{"formula": "Cs1 Mn1 Se2", "sg": "No. 15", "xc": "a learned potential, on slabs that it relaxed and DFT didn't", "weighted surface energy ⟨γ⟩ from the Wulff construction (slabs optimised with an ML potential, not with DFT) [J m⁻²]": 0.25, "Wulff area fraction of the main facet family from slabs relaxed with a machine-learning potential but not with DFT [%]": 35, "flatness of the Wulff polyhedron based on surface slabs relaxed only with a machine-learned force field": 1.16, "elongation of the Wulff construction from slabs optimized with a machine learning interatomic potential but not with DFT": 2.46, "Wulff shape sphericity (MLIP-relaxed slabs, no DFT relaxation)": 0.83}
{"formula": "Ga4 N13 P3 Si3", "sg": "No. 218", "xc": "a learned potential, on slabs that it relaxed and DFT didn't", "weighted surface energy ⟨γ⟩ from the Wulff construction (slabs optimised with an ML potential, not with DFT) [J m⁻²]": 2.48, "Wulff area fraction of the main facet family from slabs relaxed with a machine-learning potential but not with DFT [%]": 64, "flatness of the Wulff polyhedron based on surface slabs relaxed only with a machine-learned force field": 1, "elongation of the Wulff construction from slabs optimized with a machine learning interatomic potential but not with DFT": 1, "Wulff shape sphericity (MLIP-relaxed slabs, no DFT relaxation)": 0.97}
{"formula": "Sn (tin)", "sg": "No. 206", "xc": "a learned potential, on slabs that it relaxed and DFT didn't", "weighted surface energy ⟨γ⟩ from the Wulff construction (slabs optimised with an ML potential, not with DFT) [J m⁻²]": 0.64, "Wulff area fraction of the main facet family from slabs relaxed with a machine-learning potential but not with DFT [%]": 33, "flatness of the Wulff polyhedron based on surface slabs relaxed only with a machine-learned force field": 1, "elongation of the Wulff construction from slabs optimized with a machine learning interatomic potential but not with DFT": 1, "Wulff shape sphericity (MLIP-relaxed slabs, no DFT relaxation)": 0.98}
{"formula": "Pt2 Si2 Sr1", "sg": "No. 129", "case": "face: (0 0 1)", "xc": "a learned potential, on slabs that it relaxed and DFT didn't", "weighted surface energy ⟨γ⟩ from the Wulff construction (slabs optimised with an ML potential, not with DFT) [J m⁻²]": 1.29, "Wulff area fraction of the main facet family from slabs relaxed with a machine-learning potential but not with DFT [%]": 34, "flatness of the Wulff polyhedron based on surface slabs relaxed only with a machine-learned force field": 1, "elongation of the Wulff construction from slabs optimized with a machine learning interatomic potential but not with DFT": 1.01, "Wulff shape sphericity (MLIP-relaxed slabs, no DFT relaxation)": 0.96, "{001} contribution to the surface area of the equilibrium crystal shape (ECS), from slabs optimized with an ML potential rather than DFT [%]": 2}
{"formula": "Hf8 Pd1 Tl2 Zn2", "sg": "No. 139", "xc": "a learned potential, on slabs that it relaxed and DFT didn't", "weighted surface energy ⟨γ⟩ from the Wulff construction (slabs optimised with an ML potential, not with DFT) [J m⁻²]": 1.25, "Wulff area fraction of the main facet family from slabs relaxed with a machine-learning potential but not with DFT [%]": 51, "flatness of the Wulff polyhedron based on surface slabs relaxed only with a machine-learned force field": 2.33, "elongation of the Wulff construction from slabs optimized with a machine learning interatomic potential but not with DFT": 1, "Wulff shape sphericity (MLIP-relaxed slabs, no DFT relaxation)": 0.82}
{"formula": "B2 H1 Mo1 Se1 Ti4", "sg": "No. 140", "case": "face: (0 0 1)", "xc": "a learned potential, on slabs that it relaxed and DFT didn't", "weighted surface energy ⟨γ⟩ from the Wulff construction (slabs optimised with an ML potential, not with DFT) [J m⁻²]": 2.40, "Wulff area fraction of the main facet family from slabs relaxed with a machine-learning potential but not with DFT [%]": 29, "flatness of the Wulff polyhedron based on surface slabs relaxed only with a machine-learned force field": 1.57, "elongation of the Wulff construction from slabs optimized with a machine learning interatomic potential but not with DFT": 1, "Wulff shape sphericity (MLIP-relaxed slabs, no DFT relaxation)": 0.94, "{001} contribution to the surface area of the equilibrium crystal shape (ECS), from slabs optimized with an ML potential rather than DFT [%]": 29}
{"formula": "O4 Sn2 Ti1", "sg": "No. 135", "xc": "a learned potential, on slabs that it relaxed and DFT didn't", "weighted surface energy ⟨γ⟩ from the Wulff construction (slabs optimised with an ML potential, not with DFT) [J m⁻²]": 0.53, "Wulff area fraction of the main facet family from slabs relaxed with a machine-learning potential but not with DFT [%]": 45, "flatness of the Wulff polyhedron based on surface slabs relaxed only with a machine-learned force field": 1, "elongation of the Wulff construction from slabs optimized with a machine learning interatomic potential but not with DFT": 2.21, "Wulff shape sphericity (MLIP-relaxed slabs, no DFT relaxation)": 0.87}
{"formula": "Gd2 O6 W1", "sg": "No. 19", "xc": "a learned potential, on slabs that it relaxed and DFT didn't", "weighted surface energy ⟨γ⟩ from the Wulff construction (slabs optimised with an ML potential, not with DFT) [J m⁻²]": 1.16, "Wulff area fraction of the main facet family from slabs relaxed with a machine-learning potential but not with DFT [%]": 29, "flatness of the Wulff polyhedron based on surface slabs relaxed only with a machine-learned force field": 1.05, "elongation of the Wulff construction from slabs optimized with a machine learning interatomic potential but not with DFT": 1.01, "Wulff shape sphericity (MLIP-relaxed slabs, no DFT relaxation)": 0.94}